Simulation summary

| compound | symmetry | system | theory | bulk modulus B [GPa] | lab value |
|---|---|---|---|---|---|
| YSb5O12 | R-3m | - | MACE-MPA-0 (machine-learned potential) | 94 | - |
| rhombohedral scandium(III) telluride | R-3m | - | PBE+D3(BJ) | 34 | - |
| MoSeTe | P-6m2 | - | PBE+D3(BJ) | 53 | - |
| beta′-AgZn | Pm-3m | - | DFT-PBE | 91 | - |
| CuPt-ordered In2PAs | R3m | - | DFT-PBEsol | 59 | - |
| trigonal ordered GaP0.25As0.5Sb0.25 | P3m1 | - | DFT-PBEsol | 66 | - |
| fcc cobalt | - | - | DFT-PBEsol | 241 | bulk modulus 187 GPa (fcc) |
| orthorhombic intermetallic CuGaAl | Pmmm | - | PET-OMAD-S (machine-learned potential) | 88 | - |
| monoclinic Ge7Ni7PdSi | Pm | - | SevenNet-l3i5 (machine-learned potential) | 141 | - |
| gold | - | - | r2SCAN+rVV10 | 166 | bulk modulus 167 GPa |
| monoclinic Ca2Cl2N2Si | C2/m | 2 GPa | DFT-PBE | 53 | - |
| cubic Mo3ZnN (molybdenum zinc nitride) | Pm-3m | - | PET-OMat-S (machine-learned potential) | 238 | - |
| Zn5STe4 | R3m | - | PET-OMat-S (machine-learned potential) | 45 | - |
| orthorhombic TaTiGe2 (tantalum titanium germanide) | Immm | - | MACE-MPA-0 (machine-learned potential) | 174 | - |
| orthorhombic AsBrCaMg | Pmm2 | - | DFT-PBEsol | 22 | - |
| cubic TlPbBr3 (thallium lead bromide) | Pm-3m | lattice fixed to that of KPbBr3 | DFT-PBEsol | 21 | - |
| monoclinic InGaAlP3 (indium gallium aluminum phosphide) | Cm | - | PET-OMAD-S+D3(BJ) (machine-learned potential) | 80 | - |
| orthorhombic InLi7O4 (indium lithium oxide) | Pmmm | - | MACE-MPA-0 (machine-learned potential) | 56 | - |
| Cu3TaTe4 | P-43m | - | DFT-PBEsol | 36 | - |
| hexagonal B2NP | P-6m2 | - | rVV10 | 87 | - |
| silver | - | - | DFT-r2SCAN | 104 | bulk modulus 100 GPa (fcc, commercial purity) |
| orthorhombic Hg3SSeTe | Imm2 | - | PET-OMAD-S (machine-learned potential) | 48 | - |
| Al3Ti2 | R-3m | - | SevenNet-l3i5 (machine-learned potential) | 78 | - |
| CuAu-I ordered InGaAs2 | P-4m2 | - | DFT-r2SCAN | 64 | - |
| hexagonal In2O6SiZn | P-6m2 | - | MACE-MPA-0 (machine-learned potential) | 85 | - |
| MnTe | Fm-3m | - | DFT-PBEsol | 54 | MnTe (P63/mmc): bulk modulus 54 GPa |
| cubic Pb3SnO (lead tin oxide) | Pm-3m | - | DFT-PBE | 53 | - |
| trigonal CdHg2Te3 (cadmium mercury telluride) | P3m1 | - | MACE-MPA-0 (machine-learned potential) | 36 | - |
| monoclinic ordered HgS0.25Se0.75 | Pm | - | Stillinger-Weber (force field) | 55 | - |
| rhombohedral magnesium germanium nitride | R3m | - | PBE+D3 | 118 | - |
| hexagonal Sc5GaN6 (scandium gallium nitride) | P-6m2 | - | MACE-MPA-0+D3(BJ) (machine-learned potential) | 164 | - |
| orthorhombic ordered Si0.5Ge0.5 | Imm2 | - | DFT-PBE | 68 | - |